Calculated properties

PET-OMat-S (machine-learned potential) gives HfN2W [P-6m2, hexagonal] (+3% uniaxial strain along [1-100]) an energy relative to the unstrained cell of 7.078 meV/atom and a uniaxial stress, positive in tension of 6.944 GPa.
GGA-PBE gives K4P2Zn [R-3m, rhombohedral] (+0.5% biaxial strain in the (0001) plane) an energy relative to the unstrained cell of -0.011 meV/atom and a mean in-plane stress, positive in tension of 0.192 GPa.
Stillinger-Weber (force field) gives Cd2S7SeZn6 [P3m1, trigonal] (+0.8% biaxial strain in the (0001) plane) an energy relative to the unstrained cell of 1.225 meV/atom and a mean in-plane stress, positive in tension of 1.149 GPa.
GGA-PBEsol predicts that Ge3Si [C2/m, monoclinic] (+1.6% biaxial strain in the (100) plane, other dimensions held) has an energy relative to the unstrained cell of 6.481 meV/atom and a mean in-plane stress, positive in tension of 2.856 GPa.